DFT results

N1 Ti3 in R-3c by phonons alone in r2SCAN, at 300 K => electron mean free path at room temperature 2.0 nm, phonon contribution to the electrical resistivity at room temperature 80.97 μΩ·cm
La1 Ru1 Si1 in P4/nmm by phonons alone in PBEsol, at 300 K => electron mean free path at room temperature 3.8 nm
CaLaCu4 in Immm by phonons alone in r2SCAN, at 300 K => electron mean free path at room temperature 5.7 nm, phonon-limited electrical resistivity at room temperature (r2SCAN, including any spin-orbit correction) 26.54 μΩ·cm
B1 C1 Zr2 in Cmcm by phonons alone in r2SCAN, at 300 K => electron mean free path at room temperature 6.7 nm, phonon contribution to the electrical resistivity at room temperature 27.33 μΩ·cm
N3 Sc1 Ti2 in I4/mmm by phonons alone in PBEsol, at 300 K => electron mean free path at room temperature 4.3 nm
rocksalt scandium monosulfide in Fm-3m by phonons alone in PBEsol, at 300 K => electron mean free path at room temperature 3.5 nm
Al4 Ge2 Pt1 Tb2 in I4/mmm by phonons alone in PBEsol, at 300 K => electron mean free path at room temperature 7.7 nm
SrCoSi in P4/nmm by phonons alone in PBEsol, at 300 K => electron mean free path at room temperature 11.0 nm
A15 V3As by phonons alone in PBEsol, at 300 K => electron mean free path at room temperature 4.3 nm
C15 dysprosium dialuminide by phonons alone in PBEsol, at 300 K => electron mean free path at room temperature 4.8 nm
B20 RhSn by the Boltzmann equation for a metal (on r2SCAN's electron-phonon coupling, with PBEsol's spin-orbit correction) => electron mean free path at room temperature 11.3 nm, phonon contribution to the electrical resistivity at room temperature 51.31 μΩ·cm, r2SCAN square-wire resistivity ρ (w = 8 nm, T = 300 K, any SOC correction included) 112.8 μΩ·cm, electron Drude lifetime τ_D at room temperature from r2SCAN, with spin–orbit correction if any 29.1 fs, r2SCAN electrical resistivity anisotropy ratio (max/min, including any SOC correction) 1.00, phonon-limited resistivity at room temperature along the most conductive direction (r2SCAN, with any spin-orbit correction) 51.31 μΩ·cm
Ni2 Sc1 Si3 in I4/mmm by phonons alone in PBEsol, at 300 K => electron mean free path at room temperature 5.7 nm